At the ωB97M-V//ωB97X-D3(BJ) level, the gas-phase dissociation Ir(SiH3)(CO)4 → Ir(CO)4 + SiH3 (remark: not checked against measurements) shows a bond cleavage energy at 0 K of 3.02 eV.
According to PBEsol on r2SCAN geometries, Cu_i in amorphous Ru50Ti50 (optimized from starting points in the largest free-volume pockets, avg. over sites) (remark: not checked against measurements; a learned potential made the glass; the glass settled further at some sites) has a solution energy with bulk copper as the reference state of 0.24 eV.
According to scalar-relativistic r2SCAN, the nitrogen–germanium neutral-atom pair in isolation (state: lowest found, energy reference: free atoms) (remark: not checked against measurements) has an interaction energy at a separation of 0.125 Å of 10632.9 eV, an interaction energy at a separation of 0.15 Å of 7654.5 eV, an interaction energy at a separation of 0.2 Å of 4348.9 eV, an interaction energy at a separation of 0.25 Å of 2732.7 eV, an interaction energy at a separation of 0.3 Å of 1852.6 eV and an interaction energy at a separation of 0.35 Å of 1283.0 eV.
At the rev-vdW-DF2 level, Ti(CH3CH(CH3)O)4* → Ti(CH3CH(CH3)O)3* + CH3CH(CH3)O* on the Al-terminated Al3Ti(110) surface (remark: this method puts whole depositions too far uphill) shows a ΔE_rxn (species adsorbed separately) of 0.15 eV.